formula  system  functional  remark  electrostatic potential offset between vacuum plateaus (top minus bottom) [mV]
bilayer of BiTeBr (Te-Bi-Br from the bottom) midway between AbC AbC and AbC BcA stacking  site order: bottom to top, uppercase = anion  HSE06-D3(BJ) on r2SCAN+rVV10 geometries  not checked against measurements  -1713.6
parallel bilayer of CdI2-type ZnBr2 on SnS2 in AbC CaB stacking  registry given bottom first, anions in caps, strained to a shared lattice constant a  HSE06-D3(BJ) on r2SCAN+rVV10 geometries  not checked against measurements  12.4